Calculated properties

Compound; Space group; Method; ρ [g/cm³]; Energy relative to the most stable decomposition products [meV atom⁻¹]; Cohesive energy [eV/atom]
CsVN2; Fd-3m; r²SCAN+rVV10; 4.94; -198; 4.85
Sc2Cr3O12; P-1; r²SCAN+rVV10; 2.86; 30; 5.57